DFT results

* gaseous InH2, name: indium dihydride: ωB97M-V//ωB97X-D3(BJ) indium 5p content of the orbital vacated by vertical electron removal 50 %, indium 5s content of the orbital vacated by vertical electron removal 22 %, hydrogen 1s content of the orbital vacated by vertical electron removal 20 %, portion of the vertically ionised orbital falling outside the shells occupied in the free atoms 7 %, RMS radius of the orbital vacated by vertical ionization 1.8 Å
* gaseous InH(OH), name: hydrido(hydroxo)indium: ωB97M-V//ωB97X-D3(BJ) indium 5p content of the orbital vacated by vertical electron removal 33 %, indium 5s content of the orbital vacated by vertical electron removal 32 %, hydrogen 1s content of the orbital vacated by vertical electron removal 16 %, oxygen 2p content of the orbital vacated by vertical electron removal 13 %, portion of the vertically ionised orbital falling outside the shells occupied in the free atoms 7 %, RMS radius of the orbital vacated by vertical ionization 1.9 Å
* gaseous InH2(OH2), name: aquadihydridoindium: ωB97M-V//ωB97X-D3(BJ) indium 5p content of the orbital vacated by vertical electron removal 52 %, indium 5s content of the orbital vacated by vertical electron removal 22 %, hydrogen 1s content of the orbital vacated by vertical electron removal 18 %, portion of the vertically ionised orbital falling outside the shells occupied in the free atoms 7 %, RMS radius of the orbital vacated by vertical ionization 1.9 Å
* gaseous In(allyl)Me, name: (allyl)(methyl)indium: ωB97M-V//ωB97X-D3(BJ) indium 5p content of the orbital vacated by vertical electron removal 34 %, carbon 2p content of the orbital vacated by vertical electron removal 30 %, indium 5s content of the orbital vacated by vertical electron removal 24 %, portion of the vertically ionised orbital falling outside the shells occupied in the free atoms 6 %, RMS radius of the orbital vacated by vertical ionization 2.2 Å
* gaseous In(vinyl)2, name: divinylindium: ωB97M-V//ωB97X-D3(BJ) indium 5p content of the orbital vacated by vertical electron removal 41 %, indium 5s content of the orbital vacated by vertical electron removal 26 %, carbon 2p content of the orbital vacated by vertical electron removal 18 %, carbon 2s content of the orbital vacated by vertical electron removal 5 %, portion of the vertically ionised orbital falling outside the shells occupied in the free atoms 6 %, RMS radius of the orbital vacated by vertical ionization 2.0 Å
* gaseous InEt(hmds), name: (bis(trimethylsilyl)amido)(ethyl)indium: ωB97M-V//ωB97X-D3(BJ) indium 5p content of the orbital vacated by vertical electron removal 31 %, indium 5s content of the orbital vacated by vertical electron removal 26 %, carbon 2p content of the orbital vacated by vertical electron removal 20 %, nitrogen 2p content of the orbital vacated by vertical electron removal 11 %, portion of the vertically ionised orbital falling outside the shells occupied in the free atoms 5 %, RMS radius of the orbital vacated by vertical ionization 2.2 Å
* gaseous InHI, name: hydridoiodoindium: ωB97M-V//ωB97X-D3(BJ) indium 5p content of the orbital vacated by vertical electron removal 31 %, indium 5s content of the orbital vacated by vertical electron removal 28 %, iodine 5p content of the orbital vacated by vertical electron removal 21 %, hydrogen 1s content of the orbital vacated by vertical electron removal 14 %, portion of the vertically ionised orbital falling outside the shells occupied in the free atoms 6 %, RMS radius of the orbital vacated by vertical ionization 2.1 Å
* gaseous InH(NEtMe), name: (ethylmethylamido)hydridoindium: ωB97M-V//ωB97X-D3(BJ) indium 5p content of the orbital vacated by vertical electron removal 40 %, indium 5s content of the orbital vacated by vertical electron removal 29 %, hydrogen 1s content of the orbital vacated by vertical electron removal 15 %, nitrogen 2p content of the orbital vacated by vertical electron removal 6 %, portion of the vertically ionised orbital falling outside the shells occupied in the free atoms 7 %, RMS radius of the orbital vacated by vertical ionization 1.9 Å